DFT results

epsilon-Cu3Sn [#59], DFT-r2SCAN optimised structure, a_0 < c_0 < b_0 / r2SCAN + SOC / Fermi velocity averaged over the Fermi surface: 11.0 ×10⁵ m/s
Lu3Os [#62], r2SCAN-relaxed structure, c < a < b / r2SCAN meta-GGA / Fermi velocity averaged over the Fermi surface: 2.84 ×10⁵ m/s
Rh2Si [#62], structure optimized with r2SCAN, axes chosen so that c > a > b / DFT (PBEsol) / Fermi velocity averaged over the Fermi surface: 2.67 ×10⁵ m/s
LaPd3S4 [#223], at the r2SCAN equilibrium geometry / HSE06 hybrid DFT / Fermi velocity averaged over the Fermi surface: 4.15 ×10⁵ m/s
SrHg3 [#194], at the r2SCAN equilibrium geometry / HSE06 hybrid DFT / Fermi velocity averaged over the Fermi surface: 8.83 ×10⁵ m/s
BaSb2 [#11], structure optimized with r2SCAN, axes chosen so that c > a > b / LAK (remark: without dispersion, so weakly bound layers or chains may lie too far apart; its Fermi surface is small, so slight doping could change this greatly) / Fermi velocity averaged over the Fermi surface: 3.17 ×10⁵ m/s
BaPd5 [P6/mmm], r2SCAN structure / r2SCAN + SOC / Fermi velocity averaged over the Fermi surface: 3.94 ×10⁵ m/s
Sc3RuC4 [Immm], r2SCAN structure, axes a < b < c / DFT (PBEsol) (remark: the lattice has imaginary phonons at 295 K in one or more functionals) / Fermi velocity averaged over the Fermi surface: 3.63 ×10⁵ m/s
Li2La2Ge3 [#63], DFT-r2SCAN optimised structure, a_0 < c_0 < b_0 / HSE06 hybrid DFT / Fermi velocity averaged over the Fermi surface: 5.07 ×10⁵ m/s
YPd [#63], DFT-r2SCAN optimised structure, a_0 < c_0 < b_0 / DFT (PBEsol) / Fermi velocity averaged over the Fermi surface: 5.49 ×10⁵ m/s
BaRhIn2 [#63], DFT-r2SCAN optimised structure, a_0 < c_0 < b_0 / r2SCAN + SOC / Fermi velocity averaged over the Fermi surface: 5.93 ×10⁵ m/s
α-gold monoselenide, r²SCAN geometry, b < c < a setting / r2SCAN meta-GGA (remark: without dispersion, so weakly bound layers or chains may lie too far apart) / Fermi velocity averaged over the Fermi surface: 4.59 ×10⁵ m/s